First-principles data

[r2SCAN meta-GGA] amorphous multicomponent oxide with In, Ga and Zn cations in a mole ratio of 4:2:3, Ga atom (bonded to 4 O; 3.21 Å from the defect) at interstitial H (charge -1; as a hydroxyl; nearest metals Zn at 2.5 Å, In at 2.7 Å, In at 2.7 Å, In at 2.9 Å and Ga at 3.1 Å) (remark: such values missed their lab check; a learned potential made the glass; it may ionize in a larger cell; metals trap two of the electrons, and in HSE06 such forms are almost never as stable as charge +1; the sign means little, as η is near 1): quadrupole coupling C_Q of ⁷¹Ga = 9.3 MHz, field-gradient asymmetry η = 0.98
[HSE06 on r²SCAN geometries] amorphous gallium zinc oxide with an atomic Ga:Zn ratio of 1:1, Ga atom (bonded to 4 O at 1.84 to 1.87 Å), pristine, quenched model 1 (remark: such values missed their lab check; a learned potential made the glass): quadrupole coupling C_Q of ⁷¹Ga = 13.1 MHz
[HSE06 on r²SCAN geometries] amorphous indium gallium oxide with an atomic In:Ga ratio of 1:1, Ga atom (bonded to 4 O; 3.50 Å from the defect) at an O vacancy holding one H (charge -1; as H on metal; the missing O was bonded to 1 In and 2 Ga; nearest metals Ga at 1.9 Å, Ga at 2.1 Å, In at 2.2 Å, In at 3.5 Å and Ga at 3.7 Å) (remark: such values missed their lab check; a learned potential made the glass; metals trap two of the electrons, and in HSE06 such forms are almost never as stable as charge +1): quadrupole coupling C_Q of ⁷¹Ga = 25.1 MHz
[r2SCAN meta-GGA] glassy InGaZnO₄, Ga atom (bonded to 4 O; 3.73 Å from the defect) at an O vacancy holding one H (charge -1; as H on metal; the missing O was bonded to 3 In and 1 Ga; nearest metals Ga at 2.0 Å, Ga at 2.2 Å, In at 2.3 Å, In at 2.3 Å and In at 2.9 Å) (remark: such values missed their lab check; a learned potential made the glass; metals trap two of the electrons, and in HSE06 such forms are almost never as stable as charge +1; includes a lasting rearrangement of the glass): quadrupole coupling C_Q of ⁷¹Ga = 16.0 MHz, field-gradient asymmetry η = 0.77